Within r2SCAN+SOC, CsCl-type RuSi [Pm3̄m, no. 221] is found to have a density of states N(E) averaged over approximately EF ± 0.4 eV of 0.131 states/eV per atom.
Within HSE06, Al₈CuMoTa [Cm, no. 8] (remark: doubtful: the average over energy may be far from the value at the Fermi level itself, and can even change the other way) is found to have a density of states N(E) averaged over approximately EF ± 0.4 eV of 0.169 states/eV per atom.
Within r2SCAN, Cu6Hf2ZrAs6 [P-31m] is found to have a formation energy per atom of -0.53 eV atom⁻¹.
A V(Al)⁰ center (site 4 of 5) in Al₅Ga₂As₄Sb₃ [R3m, no. 160] (simulation box of 42 atoms) was studied in TASK (remark: doubtful: the moment doesn't fit the electron count, so bands are partly filled on this k-mesh), where its net spin magnetization integrated over the cell equals 2.061 μ_B and its largest local magnetic moment (spin contribution) equals 0.290 μ_B.
A Ce(Nb) center (site 2 of 2) in triclinic NbBiO₄ (sublattice concentration 1/4) was studied in PBEsol, where its substitution energy equals 0.69 eV.
Within PBEsol, YCa₃ (110) [P4/nmm, no. 129] (8.0 Å thick) is found to have a work function φ of 2.82 eV.
Bi₃CuO₆ [P2/m, no. 10] was studied in optB86b-vdW (remark: doubtful: it includes the strain energy of another functional's geometry), where its formation energy per atom equals -1.19 eV atom⁻¹.
Co₄TiGe₆ [I4̄2m, no. 121] was studied in HSE06, where its density of states N(E) averaged over approximately EF ± 0.4 eV equals 0.362 states/eV per atom.
Within PET-OMAD-S (machine-learned potential), a V(Nb)⁰ center in NbTa₄Ti₃C₄ [P3m1, no. 156] (48-atom supercell, referenced to the pure elements) is found to have an E_form of 4.40 eV.
A Ti(Zr)⁰ center in Ni₄TiZr₂Sb₄ [I4̄2m, no. 121] (33-atom supercell, referenced to the pure elements) was studied in SevenNet-l3i5 (machine-learned potential), where its E_form equals 0.35 eV.
Ag₃AsO₄ [P4̄3n, no. 218] was studied in LDA, where its density of states N(E) averaged over approximately EF ± 0.4 eV equals 0.319 states/eV per atom.
Within PBEsol, a Ru(Co) center in CoV₃ [Pm3̄n, no. 223] (sublattice concentration 1/8) is found to have a substitution energy of -0.05 eV.
A neutral N interstitial in In3GaN4 [P-4m2] (32-atom cell) was studied in r2SCAN, where its displacement d_max of the most displaced host atom equals 0.729 Å.
Zr3W3N4 [C2] was studied in HSE06 (remark: doubtful: it includes the strain energy of another functional's geometry), where its formation energy per atom equals -0.78 eV atom⁻¹.
Within r2SCAN+rVV10, a S(W)⁰ center in SnWS₄ [P3̄m1, no. 164] (48-atom supercell, referenced to the pure elements) is found to have an E_form of 5.66 eV.
ZrCuNaTe₃ [Pnma, no. 62] was studied in HSE06, where its theoretical E_gap equals 0.66 eV.
Within r2SCAN+SOC, Ga₂Zn₂Ca₂Sr [R3̄m, no. 166] (remark: doubtful: it includes the strain energy of another functional's geometry) is found to have a formation energy per atom of -0.42 eV atom⁻¹.
Within LDA, GaCuMg₆ [Amm2, no. 38] is found to have a density of states N(E) averaged over approximately EF ± 0.4 eV of 0.328 states/eV per atom.
A Mg(Li) center in IrTiLiSi [F4̄3m, no. 216] (sublattice concentration 1/16) was studied in optB86b-vdW (remark: doubtful), where its net spin magnetization integrated over the cell equals 0.328 μ_B and its largest local magnetic moment (spin contribution) equals 0.022 μ_B.
Within HSE06, a V(Mn)⁰ center in MnMg₃O₄ [Cmmm, no. 65] (32-atom supercell, referenced to the pure elements) (remark: doubtful: it includes the strain energy of another functional's geometry) is found to have an E_form of 3.16 eV.
SnS (100) [I4/m, no. 87] (5.5 Å thick) was studied in PET-OMAD-S (machine-learned potential), where its E_surf equals 0.12 J/m^2.
RuVTe₃ [R3̄, no. 148] was studied in r2SCAN, where its elastic stiffness constant C13 equals 40.40 GPa, its elastic stiffness constant C33 equals 70.45 GPa, its elastic stiffness constant C44 equals 42.04 GPa, its max. Γ phonon freq. (computed cell) equals 226.2 1/cm, its largest local magnetic moment (spin contribution) equals 2.303 μ_B and its Poisson's ratio from the Hill-averaged bulk and shear moduli equals 0.301.
Ga₂Co₃Mn (010) [Cmmm, no. 65] (17.8 Å thick) was studied in r2SCAN (remark: doubtful), where its work function φ equals 4.75 eV.
Within BEEF-vdW, CuCo₂Ti₃ (101̄0) [P3̄m1, no. 164] (14.5 Å thick) (remark: doubtful) is found to have a work function φ of 3.98 eV.
Within r2SCAN, a Pb(Ga) center (site 1 of 2) in AlGaInP₃ [Pm, no. 6] (sublattice concentration 1/4) is found to have a substitution energy of 2.06 eV.
Within HSEsol, Pd₃PtMg₂ (010) [Cmmm, no. 65] (12.1 Å thick) is found to have a theoretical E_gap of 0.00 eV.
Within r2SCAN, PdAl3 [P21/m] is found to have a density of states N(E) averaged over approximately EF ± 0.4 eV of 0.254 states/eV per atom.
Within r2SCAN, Pt₂Ir₂La₂P₃ (100) [I4̄m2, no. 119] (4.1 Å thick) is found to have an E_surf of 1.51 J/m^2.
Within HSE06, Ni substituting for Cu in PtAgCu2 [I4/mmm] (1 in 16) is found to have a density of states N(E) averaged over approximately EF ± 0.4 eV of 0.239 states/eV per atom.
A V(C)⁰ center (3-fold site) in PbC₄O₄ [I4₁/amd, no. 141] (simulation box of 36 atoms) was studied in r2SCAN+rVV10, where its net spin magnetization integrated over the cell equals 2 μ_B and its largest local magnetic moment (spin contribution) equals 0.685 μ_B.
AuAg₃Ca₂Si₂S₈ [P2, no. 3] was studied in r2SCAN, where its electron effective mass equals 0.57 m₀.
Within HSE06, BiBaS₂F (100) [P4/nmm, no. 129] (10.5 Å thick) is found to have an ionization potential of 4.75 eV.